Task: estimate the r2SCAN with HSE06 band edges result for Hf at the Si position in 4H-silicon carbide (site 2a at 0 0 0, in the growth that favours it most).
Answer: formation energy (E_F = E_g/2) 3.04 eV

Task: estimate the r2SCAN with HSE06 band edges result for a vacancy on the Se sublattice in Zn₂SeS [P3m1, no. 156] (in the growth that favours it most).
Answer: defect formation energy at the valence band maximum (q = +2) -0.48 eV, defect formation energy at the valence band maximum (q = +1) 1.13 eV, defect formation energy at the valence band maximum (q = 0) 1.75 eV, defect formation energy at the valence band maximum (q = -1) 4.39 eV and defect formation energy at the valence band maximum (q = -2) 6.70 eV

Task: estimate the r2SCAN+rVV10 with HSE06 band edges result for S at the As position in Sr₃Si₂As₄ [C2/c, no. 15] (site 8f at 0.24 0.43 0.25, in the growth that favours it most).
Answer: defect formation energy at the valence band maximum (q = +1) -0.11 eV, defect formation energy at the valence band maximum (q = 0) 1.36 eV and defect formation energy at the valence band maximum (q = -1) 3.13 eV

Task: estimate the r2SCAN meta-GGA result for the (100) surface of Cu2C3S3 [P-1] (ending in half a plane of Cu over S).
Answer: outward relaxation of surface Cu atoms relative to the slab center -1.32 Å

Q: What does HSE06 hybrid DFT give for the (100) surface plane of Cs₄B₉S₉ [P1̄, no. 2] (top layer Cs₃S, then S, from the bulk band edges)?
A: The E_vac − E_VBM is 5.0 eV.

Task: estimate the r2SCAN with HSE06 band edges result for N on O's site in BaSm2PtO5 [P4/mbm] (site 8k at 0.36 0.86 0.26, in the growth that favours it most).
Answer: formation energy (E_F = E_g/2) 2.91 eV

Q: What does r2SCAN meta-GGA give for the (100) surface plane of Heusler Pd₂MnIn (top layer a half layer of MnIn, then 2 Pd)?
A: The average surface stress (f_xx + f_yy)/2 (positive in tension) is 1.8 N/m.

Q: What does r2SCAN+rVV10 give for H₂TeO₄ (metatelluric acid) [P2₁/c, no. 14]?
A: The H–O nearest-neighbor distance is 0.98 Å and the Te–O nearest-neighbor distance is 1.91 Å.

Task: estimate the r2SCAN meta-GGA result for the (110) surface of LuYO3 [C2] (ending in YO3 over Lu3O3, from the bulk band edges).
Answer: E_vac − E_VBM 5.2 eV

Q: What does r2SCAN with HSE06 band edges give for Ca at the Rb position in RbIO₄ (rubidium periodate) [I4₁/a, no. 88] (in equilibrium with the phases into which the crystal would decompose) (remark: further charges may be stable)?
A: The formation energy (E_F = E_g/2) is 0.19 eV.

Task: estimate the r2SCAN meta-GGA result for LaNiCuSi2 [P4/nmm].
Answer: E_f -0.7 eV per atom

Task: estimate the r2SCAN meta-GGA result for the (112̄0) surface plane of Sc₆CoAl₂ [P6̄2m, no. 189] (top layer 2 Sc, then CoAl₂).
Answer: electron work function 3.3 eV

Task: estimate the r2SCAN+rVV10 with HSE06 band edges result for a native Te interstitial in GaTeCl [Pnnm, no. 58] (in the growth that favours it most) (remark: further charges may be stable).
Answer: formation energy (E_F = E_g/2) 1.80 eV

Q: What does r2SCAN meta-GGA give for a neutral vacancy on the P sublattice in SrPd₂P₂ [I4/mmm, no. 139] (P-rich)?
A: The formation enthalpy is 1.8 eV.

Q: What does r2SCAN with HSE06 band edges give for Li on Mg's site in SrLaMgTaO6 [Pc] (remark: further charges may be stable)?
A: The (2+/0) transition level above the valence band is 0.87 eV, the (2+/0) transition level below the conduction band is 4.93 eV, the (0/-) acceptor level above the valence band is 0.97 eV and the (0/-) acceptor level below the conduction band is 4.83 eV.

Q: What does r2SCAN meta-GGA give for a neutral vacancy on the O sublattice in pyrochlore Ca₂Ru₂O₇ (site 8a at 0.12 0.12 0.12, O-rich)?
A: The formation enthalpy is 1.5 eV.

Q: What does r2SCAN meta-GGA give for the (101̄4) surface plane of Ca₂SeS [R3̄m, no. 166] (top layer Ca₂SeS, then Ca₂SeS)?
A: The surface energy per unit area is 0.5 J/m^2.

Task: estimate the HSE06 hybrid DFT result for a vacancy of Hf next to a vacancy of O in HfO2 [Pca21] (remark: v_Hf–v_O(-6) may not be converged).
Answer: net spin magnetic moment m_s at defect charge -6 0 Bohr magnetons

Task: estimate the r2SCAN meta-GGA result for the (111) surface plane of Lu₂Ta₂O₇ [Fd3̄m, no. 227] (top layer 3 O, then O).
Answer: electron work function 3.4 eV

Task: estimate the r2SCAN+rVV10 result for the (011) surface of CuGaTeSe [I212121] (ending in Se over Ga, from the bulk band edges).
Answer: E_vac − E_VBM 5.1 eV

Task: estimate the HSE06 hybrid DFT result for the (110) surface plane of MgZr₂O₅ [Cmcm, no. 63] (top layer 2 O, then O, from the bulk band edges).
Answer: E_vac − E_VBM 7.8 eV

Task: estimate the r2SCAN with HSE06 band edges result for Mn on Li's site in LiBO2 [I-42d] (in the growth that favours it most) (remark: further charges may be stable).
Answer: defect formation energy at the valence band maximum (q = -3) 26.90 eV and defect formation energy at the valence band maximum (q = -4) 35.40 eV

Task: estimate the r2SCAN with HSE06 band edges result for Si on B's site in Cs3B6H12Se4Br [P63mc] (site 6c at 0.44 0.56 0.67, in equilibrium with the phases into which the crystal would decompose).
Answer: formation energy (E_F = E_g/2) 2.77 eV

Q: What does r2SCAN meta-GGA give for the (100) surface plane of AgPS [Pnma, no. 62] (top layer S, then Ag, from the bulk band edges)?
A: The E_vac − E_VBM is 4.6 eV.